Task: estimate the r2SCAN meta-GGA result for KAuH2 (Immm, No. 71).
Answer: computed energy gap 1.09 eV

Q: What does DD-PBE0 give for LiZrPtIn (F-43m, No. 216) (-1% biaxial strain parallel to (001))?
A: The computed minimum vertical band gap is 1.801 eV.

Experimentally, Cu2CdSnS4 (I-42m) has a density of 4.778 g/cm³ (stannite, 300 K, X-ray) and a = 5.586, c = 10.834 Å (stannite, 300 K).
Q: What does DFT (PBEsol) give for stannite Cu2CdSnS4?
A: The crystal density is 4.866 g/cm^3, the mean nearest-neighbour distance is 2.334 Å, the a-axis lattice constant is 5.537 Å, the lattice parameter c is 10.83 Å and the average nearest-neighbor distance at the 4-coordinate S site is 2.385 Å.

Task: estimate the r2SCAN+D3(BJ) result for Zr2SnS2Se4 (P3m1, No. 156) (fixed Zr2TiS2Se4 cell) (remark: without LO-TO splitting).
Answer: highest optical phonon frequency at Γ 343 1/cm

Task: estimate the DFT (PBEsol) result for TiAgGa2 (P4/mmm, No. 123).
Answer: computed energy gap 0.00 eV

Task: estimate the PET-OMat-S (machine-learned potential) result for Al3AsSb2 (Imm2, No. 44) (P = 6 GPa).
Answer: average volume per atom 25.4 Å3/atom

Measurements on In2O3 (Ia-3) find a formation enthalpy of -1.92 eV/atom (C-M2O3 type, 298 K).
Task: estimate the WC result for cubic In2O3 (remark: doubtful: it includes the strain energy of another functional's geometry).
Answer: E_f -1.66 eV atom⁻¹

Task: estimate the DD-RSH-CAM result for InGa2AlP4 (I-42m, No. 121).
Answer: computed energy gap 2.29 eV